Simulation summary

Task: estimate the r2SCAN meta-GGA result for an additional atom of indium in V2AlC (vanadium aluminum carbide) (P6_3/mmc) (having replaced one Al by kick-out, that Al pushed off its site).
Answer: local magnetic moment on In 0 Bohr magnetons, trace of the relaxation volume tensor 21.5 Å^3, minimum In-V distance 2.74 Å and minimum In-Al distance 2.91 Å

Task: estimate the r2SCAN meta-GGA result for an additional atom of indium in TiSi2 (titanium silicide) (Cmcm) (having replaced one Si by kick-out, that Si pushed off its site).
Answer: local magnetic moment on In 0 Bohr magnetons, trace of the relaxation volume tensor 30.3 Å^3, minimum In-Si distance 2.55 Å and minimum In-Ti distance 2.75 Å